Simulation summary

Task: estimate the r2SCAN+rVV10 result for a freestanding rutile-type SnO2 (P42/mnm) nanosheet with (110) faces and a thickness of 4 cation layers (uncapped, lattice free to relax in plane, pre-relaxation areas) (remark: not checked against measurements).
Answer: average Bader charge per cation in cation layer 1 from each surface, both sides averaged 2.52 e and average Bader charge per cation in cation layer 2 from each surface, both sides averaged 2.60 e

Task: estimate the PBEsol (partly with r2SCAN force constants) + T-matrix and Boltzmann transport result for a hydrogen-for-arsenic substitution (H(As)) in zinc-blende AlAs (F-43m, no. 216) (1E20 defects/cm3 of charge +2, H relaxes away from the ideal site, phonon scattering by carriers not included) (remark: the same calculation in r2SCAN missed its lab check on dopants that give free carriers; the defect's scattering is probably a little low).
Answer: average phonon-defect scattering rate at 0.5 THz due to force-constant changes only 0.15 ns⁻¹, average phonon-defect scattering rate at 1 THz due to force-constant changes only 3.5 ns⁻¹, average phonon-defect scattering rate at 1.5 THz due to force-constant changes only 74 ns⁻¹, average phonon-defect scattering rate at 2 THz due to force-constant changes only 130 ns⁻¹, average phonon-defect scattering rate at 3 THz due to force-constant changes only 98 ns⁻¹ and average phonon-defect scattering rate at 4 THz due to force-constant changes only 99 ns⁻¹

Q: What does r2SCAN-D4//ωB97X-D3(BJ) give for the reactant complex (RC) for the ligand-exchange reaction SiHCl3 + Al(C2H5)3 → SiHCl2CH2CH3 + Al(C2H5)2Cl in the gas phase (2S+1 = 1) (remark: not checked against measurements)?
A: The H_rel (298 K, separated reactants as zero) is -20.7 kJ mol⁻¹.

Task: estimate the r2SCAN+rVV10 result for the reaction Si-N + HF → Si-F + H-N of one molecule with one Si-N bond in amorphous Si40O40N18C10H14 cell representing SiOCN with 11 at.% H (at one 1.72 Å bond picked as typical, with the attacked Si bonded to 2 O and 2 N, and the leaving N to 3 Si at angles of 122° and 127° to the bond, in the product) (remark: the glass is a bond-switching model; the attacked bond doesn't fully break).
Answer: Bader atomic charge Q of the attacked silicon centre 3.20 e, Bader charge of the leaving nitrogen -2.01 e, Bader charge on the F atom of the molecule -0.86 e and net Bader charge on the transferring H 0.48 e

Q: What does HSE06 on r2SCAN geometries give for an O atom (bonded to 2 In, 1 Ga and 1 Zn; to 2 In and 1 Ga without the defect; 3.25 Å from the defect) at interstitial H (charge -1; as a hydroxyl; nearest metals In at 2.5 Å, Zn at 2.6 Å, Ga at 2.6 Å, In at 2.6 Å and In at 3.0 Å) in a-InGaZnO (In:Ga:Zn = 2:1:1) (remark: such values missed their lab check; a learned potential made the glass; it may ionize in a larger cell; metals trap two of the electrons, and in HSE06 such forms are almost never as stable as charge +1; includes a lasting rearrangement of the glass)?
A: The ¹⁷O quadrupole coupling C_Q (eQV_zz/h) is -1.79 MHz.

Task: estimate the r2SCAN+rVV10 result for 4H-SiC(0001), with one H on each top Si atom, after adsorbing 12.2 O per nm² (periodic surface cell, 0.98 nm² in area) (remark: a rebuilt layer, which a real surface needn't reach; on the hexagonally stacked one of this polytype's two terraces; this method missed its lab check on level shifts).
Answer: vacuum level offset between the modified and unmodified surfaces (modified minus unmodified), referenced to the bulk-like region of the slab -2.28 eV

Q: What does r2SCAN+rVV10 give for Pt(MeCp)Me3 adsorbed on Si(100)-(2×1), with one H on each dimer atom (molecular adsorption, coverage 0.85 nm⁻²)?
A: The min. nonbonded d(Pt···H), Pt in adsorbate, H in surface is 3.07 Å, the largest-magnitude change in Pt-C bond length on adsorption (signed) is 0.016 Å and the largest C-C bond length change upon adsorption is 0.011 Å.

Q: What does r2SCAN+rVV10 give for a rock-salt MgO supercell with 4 of its 16 Mg atoms replaced by Ca (P1, one SQS, σij = 0, pseudocubic frame with a ≤ b ≤ c) (remark: not checked against measurements)?
A: The unit-cell edge length a is 4.347 Å, the lattice parameter b is 4.348 Å, the cell parameter along the c axis is 4.382 Å, the unit-cell volume per formula unit (V/Z) is 20.71 Å^3 and the largest cell-angle deviation Δθ_max from 90° is 0.3 °.

Task: estimate the HSE06 ΔSCF on r2SCAN geometries result for a Ga atom (with a share of the trapped electrons; neighbours O at 1.85, 1.87 and 1.97 Å; nearest metal Ga at 2.97 Å; 1.62 Å from the defect) at an O vacancy (charge 0; the missing O was bonded to 2 In and 1 Ga; nearest metals Ga at 1.6 Å, In at 2.0 Å, In at 2.2 Å, Ga at 3.0 Å and In at 3.5 Å) in amorphous InGaO_x (In/Ga = 3/1) (remark: not checked against measurements; a learned potential made the glass).
Answer: Ga 2p chemical shift in binding energy, referenced to the average of all Ga sites in the defect-free film -0.62 eV

Task: estimate the r2SCAN meta-GGA result for a Zn atom (neighbours O at 2.00, 2.02, 2.03, 2.10 and 2.29 Å; H at 1.79 Å; nearest metal Ga at 2.87 Å; 1.79 Å from the defect) at interstitial H (charge 0; as H on metal; nearest metals Zn at 1.8 Å, Ga at 2.8 Å, Zn at 2.9 Å, Zn at 3.0 Å and Zn at 3.2 Å) in amorphous In-Ga-Zn oxide (In:Ga:Zn = 1:3:6) (remark: a learned potential made the glass; the structure isn't a minimum in HSE06; this form is never the stable one in HSE06).
Answer: s-orbital spin population in the atom's PAW sphere -0.003 electrons, p-electron spin moment of the atom within its PAW sphere 0.017 electrons and atomic d spin population ρd within the PAW radius 0.071 electrons

Q: What does r2SCAN+rVV10 on rev-vdW-DF2 geometries give for an ordered monolayer of the amine C12H27N (R-NH2 → RNH2*, R = dodecyl) on clean Ru(0001) (coverage 3.97 molecules nm⁻², 1 per surface cell) (remark: this kind of calculation missed its lab check; such changes were mostly too negative)?
A: The WF shift vs. uncoated substrate is -2.73 eV.

Task: estimate the DFT-LDA result for rutile TiO2 with 2 Lu_Ti and 1 V_O per 8-f.u. cell (zero-stress geometry, most favorable configuration found, SG Imm2, directions from the ideal rutile cell, a ≤ b) (remark: the same calculation in PBEsol on the r2SCAN+rVV10 structure missed its lab check).
Answer: ε∞ along a 5.53, high-frequency dielectric constant along b 5.53 and optical dielectric constant along the c axis 6.09

Q: What does r2SCAN meta-GGA give for Zr solute atom in the Σ9 (221)/[1-10] symmetric tilt GB of face-centred cubic Cu (solute coverage of one atom per 0.77 nm²) (remark: only its sign was checked against measurements)?
A: The Rice-Wang strengthening energy per solute atom (positive = strengthening, negative = embrittling), solute in its most stable site on either fracture surface is 0.27 eV and the Δ(2γ_int), solute at its most stable site on either fracture surface is 0.06 J m-2.

Task: estimate the RPBE//rev-vdW-DF2 result for the CN adsorbate layer on the Si termination of HfSi(210) (axis convention b < c < a) (slab area 1.07 × 10⁻¹⁴ cm² per cell) (remark: not checked against measurements; at best metastable in rev-vdW-DF2; lies above a mixture of thinner and denser layers in rev-vdW-DF2).
Answer: adlayer energy of formation normalized per adsorbate, 8.4 adsorbates per nm², reference gases CH4, NH3 and H2 3.14 eV

Q: What does r2SCAN meta-GGA give for an O atom (bonded to 2 In and 1 Ga; 3.80 Å from the defect) at interstitial H (charge +1; as a hydroxyl; nearest metals Ga at 2.4 Å, In at 2.7 Å, In at 2.7 Å, Ga at 2.9 Å and Ga at 3.1 Å) in a-InGaZnO (In:Ga:Zn = 4:1:1) (remark: such values missed their lab check; a learned potential made the glass)?
A: The ¹⁷O quadrupole coupling C_Q (eQV_zz/h) is 5.04 MHz and the EFG asymmetry parameter η is 0.35.

Q: What does PBE0-D3(BJ)/SMD//B3LYP-D4 with no outer waters give for the aqueous conversion of [Ni(C3H2O4)(H2O)4] (octahedral, triplet, ligand bound by 2 carboxyl O) to [Ni(C3H2O4)(H2O)5] (octahedral, triplet, ligand bound by 1 carboxyl O) (balanced by liquid water; ligand, in any protonation state: malonate) (remark: not checked against measurements)?
A: The standard Gibbs free energy change at 25 °C is 22.7 kJ mol⁻¹.

Q: What does DD-r2SCAN give for a rhenium-for-silicon substitution (Re(Si)) in low quartz (SiO2) (μ_tot(q = +1) = 2 μB, μ_tot(q = 0) = 1 μB) (remark: such values missed their lab check)?
A: The reorganization energy in charge state +1, from the optimized geometry of charge state 0 is 1.43 eV, the Huang–Rhys factor for lattice relaxation after the charge-state change 0 → +1, evaluated in charge state +1 is 54, the effective phonon energy at charge +1, +1/0 configuration coordinate is 21 meV, the reorganization energy in charge state 0, from the optimized geometry of charge state +1 is 1.58 eV, the Huang–Rhys factor for lattice relaxation after the charge-state change +1 → 0, evaluated in charge state 0 is 46 and the effective phonon energy at charge 0, +1/0 configuration coordinate is 29 meV.

Task: estimate the HSE06 on r2SCAN+rVV10 geometries result for the 180° domain wall on (31-40) in wurtzite LiI (an IDB* with a kink every 3½ cells, whose step moves those kinks, at -3% biaxial strain across the polar axis) (remark: not checked against measurements).
Answer: σDW 31.7 mJ/m² and barrier to domain-wall propagation by one step, whole wall moving together 18.0 mJ/m²

Q: What does HSE06 hybrid DFT give for an adatom of Ge on free-standing monolayer GeSe (puckered) (remark: the same atoms are lower as another defect; such values missed their lab check)?
A: The (1+/0) CTL above the VBM is 0.48 eV, the (1+/0) CTL below the CBM is 1.42 eV, the (+1/0) charge transition level relative to the vacuum level is -4.63 eV, the (0/1−) CTL above the VBM is 1.67 eV, the (0/1−) CTL below the CBM is 0.24 eV and the (0/-1) charge transition level relative to the vacuum level is -3.45 eV.

Q: What does LDA on r2SCAN geometries give for the prismatic-plane stacking fault on (11-20) in AlN (P63mc, no. 186) (R = 1/2[1-101]) (remark: not checked against measurements)?
A: The fault energy per unit area is 1121 mJ/m².

Task: estimate the r2SCAN+rVV10 result for Gd-doped tetragonal (P42/nmc) Hf0.5Zr0.5O2 with Gd on 6.25% of cation sites and compensating vacancies on 1.56% of O sites (-2% biaxial strain relative to the polar phase's (111) plane, lowest-energy orientation for this phase, one Hf15Zr15Gd2O63 SQS cell) (remark: this method missed its lab check; the tetragonal cell is distorted, and is tetragonal only on average).
Answer: εr^S (static, mean) 28.4, static permittivity normal to the film at fixed strain, with its fourfold axis at about 55° to the film's normal 31.0, ε_min^S (static, smallest principal value) 19.9, intermediate principal static dielectric constant at constant strain 32.5 and largest principal static relative permittivity ε^S 33.0

Q: What does r2SCAN ΔSCF give for an added N atom (bonded to 1 N at 1.37 Å, 2 Ti at 1.97 to 1.98 Å and 1 Zr at 2.31 Å; 0.7 Å outside the electrode's outer plane) at interstitial N (0.7 Å outside the electrode's outer plane) in a stack of MIM structure with a monoclinic ZrO2(010) dielectric, TiN(001) electrodes and 5.5 × 10¹⁴ cm⁻² of excess O (remark: atoms' shifts narrowly missed their lab check; one small model of the interface; includes a wider rearrangement of the stack)?
A: The EB(N 1s) relative to EF, calibrated to one measured peak is 397.32 eV and the N 1s binding energy shift with respect to the average peak position within the electrode without the defect is 0.14 eV.

Task: estimate the r2SCAN+rVV10 result for the reaction Ga-O + H2 → Ga-H + H-O of one molecule with one Ga-O bond in amorphous InGaZnO4 (at one 2.11 Å bond picked as typical, with the attacked Ga bonded to 5 O, and the leaving O to 1 Zn, 2 In and 1 Ga at angles of 98°, 110° and 139° to the bond, at the transition state) (remark: a learned potential made the glass; other bonds change too; reducing the cations instead may be far more favourable).
Answer: imaginary-mode wavenumber with the rest of the host held rigid 142 1/cm, leaving-group distance d(Ga–O_lg) at the attacked Ga 3.02 Å, Ga···H separation of the attacked centre and the guest molecule's attacking atom 1.94 Å, distance between the attacking H of the molecule and the transferred H 0.76 Å and distance of the transferred hydrogen atom from the leaving oxygen atom 1.81 Å

Q: What does PBEsol + transition-state theory with r2SCAN vibrations give for Al5W (P6322) (0.2 at.% excess W) (remark: the same calculation in r2SCAN missed its lab check on diffusion in compounds; a lower path may exist)?
A: The in-plane (basal) diffusion activation energy Q at 300 °C for net transport of entire formula units (not tracer diffusion) is 2.82 eV, the log10 D of whole formula units (D in cm²/s, net transport, not tracer) at 100 °C, perpendicular to the c axis is -40.8, the log10 D of whole formula units (D in cm²/s, net transport, not tracer) at 300 °C, perpendicular to the c axis is -27.6 and the log10 D of whole formula units (D in cm²/s, net transport, not tracer) at 400 °C, perpendicular to the c axis is -23.9.